Task: estimate the r2SCAN+SOC result for a (110)-oriented NbCu2Zn3 surface in #123 (8.0 Å thick) (remark: doubtful: it includes the strain energy of another functional's geometry).
Answer: surface formation energy 1.7 J/m^2

Q: What does HSE12 give for Ag3CdHg2P3S12 in #5?
A: The calculated E_gap is 3.0 eV.

Q: What does DFT-HSE06 give for an As dopant on a Se site (As_Se) (site 2 of 5) in Cd5ZnSe5Te in #1 (substitution level 1/10) (remark: doubtful: it includes the strain energy of another functional's geometry)?
A: The energy of substitution is 2.4 eV.

Q: What does MACE-MPA-0+D3(BJ) (machine-learned potential) give for a neutral Pb vacancy in CsPbI3 in Cmcm (30-atom cell, from the pure elements)?
A: The E_f is 2.9 eV.